Computed values

[r2SCAN+rVV10] otherwise H-terminated Si(001)-2×1, band of the Ge-H stretch of GeH bonded to two Si (one mode per cell) at the reacting site after the step Cl* + H* → HCl(g) (with both atoms from the first of two neighbouring top atoms that aren't dimerised (SiH-Cl and GeH-H); each site atom also has an outer H), A_cell = 2.4 nm² (remark: the product may have lower forms): average length of the bonds undergoing the stretching vibration = 1.542 Å, bond-parallel Cartesian force constant k_∥ between the two bonded atoms = 15.0 eV/Å²
[r2SCAN+rVV10] α-cristobalite SiO2(101) with 4.9 single silanols per nm², band of the O-H stretch of hydrogen-bonded OH bonded to Si (one mode per cell) at the reacting site after the step O-H* + Ru(EtCp)(dmpd) → O-Ru(EtCp)* + Hdmpd (dmpd = 2,4-dimethylpentadienyl), 1.6 nm² cell (remark: the product may have lower forms): average length of the bonds undergoing the stretching vibration = 0.978 Å, bond-parallel Cartesian force constant k_∥ between the two bonded atoms = 42.9 eV/Å², hydrogen-bonded H···O separation = 2.04 Å